1. diamond-cubic Ge (Fd-3m), C on Ge's site next to interstitial H, net spin 1 μB at charge 0 and 0 μB at charge -1, in a metastable form at charge -1: hybrid DFT (HSE06) (remark: such energies were too low in their lab check) vertical photoionization energy (electron release from charge -1) 0.48 eV, vertical emission energy if radiative (hole capture at charge -1) 0.31 eV
2. CNH₂ on Al-terminated θ-CuAl₂(001): rev-vdW-DF2 shortest bond from adsorbate C to surface Al 1.94 Å, shortest bond from adsorbate N to surface Al 2.03 Å, C-N bond length within the adsorbate 1.49 Å, N-H bond length within the adsorbate 1.02 Å